First-principles data

PBEsol gives hexagonal potassium hexafluorohafnate (P-62m, hexagonal) an elastic constant C44 of 18.11 GPa, a Poisson's ratio (Hill average) of 0.302, a longitudinal speed of sound in a polycrystal of 4.260 km/s, a transverse speed of sound in a polycrystal of 2.270 km/s and an elastic Debye temperature of 316.4 K.